DFT results

| compound | system | functional | remark | average ion-clamped dielectric constant ε∞ |
|---|---|---|---|---|
| P21/c HfO2 with 12.5% of the cations replaced by Sc and 12.5% by Nb | zero pressure, one Hf24Sc4Nb4O64 SQS | LDA | not checked against measurements | 5.25 |
| Gd/Nb co-doped tetragonal HfO2 (P42/nmc) with 6.25% Gd and 6.25% Nb on the cation sites | zero pressure, one Hf28Gd2Nb2O64 SQS | HSE06 | not checked against measurements; the tetragonal cell is distorted, and is tetragonal only on average | 4.48 |
| Pca2₁ HfO2 with 3.12% Nb on cation sites and 1.56% N on anion sites | zero pressure, one Hf31NbO63N SQS | r2SCAN | not checked against measurements | 4.81 |
| Hf0.5Zr0.5O2 (polar orthorhombic, Pca2_1) co-doped with Ga on 6.25% and Sc on 6.25% of cation sites, with charge-compensating vacancies on 3.12% of the O sublattice | zero pressure, one Hf14Zr14Ga2Sc2O62 SQS | PBEsol | not checked against measurements; a more distorted form of the stress-free polar phase is lower | 5.20 |
| Cr-doped monoclinic HfO2 (P21/c) with Cr on 12.5% of cation sites and charge-compensating vacancies on 3.12% of O sites | zero pressure, one Hf28Cr4O62 SQS | r²SCAN+rVV10 | not checked against measurements | 4.65 |
| tetragonal P42/nmc HfO2 with Gd substituting 6.25% of the cation sites and charge-compensating vacancies on 1.56% of the O sites | lattice-matched to the polar phase's (001) plane under -2% biaxial strain, own minimum-energy orientation, cation disorder from a single Hf30Gd2O63 SQS | r2SCAN | not checked against measurements | 4.72 |
| tetragonal (P42/nmc) HfO2 with N on 3.12% of the anion sites and compensating vacancies on 1.56% of the O sites | clamped to the polar phase's (111) plane at +2% biaxial strain, in its own lowest orientation, Hf32O61N2 cell | LDA | not checked against measurements; the tetragonal cell is distorted, and is tetragonal only on average | 5.24 |
| tetragonal P42/nmc HfO2 with Ca substituting 6.25% of the cation sites and charge-compensating vacancies on 3.12% of the O sites | lattice-matched to the polar phase's (001) plane under +2% biaxial strain, own minimum-energy orientation, cation disorder from a single Hf30Ca2O62 SQS | LDA | not checked against measurements; the tetragonal cell is distorted, and is tetragonal only on average | 4.99 |